When CuCa3ON2 [#123] is calculated with r²SCAN, the atomic volume is 14.9 Å³/atom.
We ran r²SCAN on Ag2ScY [#123] and found that its spectral reflectance R(λ) at 450 nm is 37 %, its spectral reflectance R(λ) at 550 nm is 38 %, its spectral reflectance R(λ) at 633 nm is 47 % and its spectral reflectance R(λ) at 650 nm is 50 %.
We ran r²SCAN on CuPdRhSb [#216] and found that its Rh 4d contribution to N(EF) in states per eV per Rh atom is 0.89, its Pd 4d contribution to N(EF) in states per eV per Pd atom is 0.31, its Cu 3d contribution to N(EF) in states per eV per Cu atom is 0.12, its Sb 5s contribution to N(EF) in states per eV per Sb atom is 0.10 and its Sb 5p contribution to N(EF) in states per eV per Sb atom is 0.48.
We ran r²SCAN on Sc2Se3O10 [#14] and found that its bulk modulus divided by modulus of rigidity is 1.70, its longitudinal sound velocity is 5.04 km/s, its speed of sound (transverse waves) is 2.90 km/s, its average sound velocity is 3.22 km/s, its Debye temp. is 391 K and its minimal lattice thermal conductivity (k_min) is 1.0 W/m-K.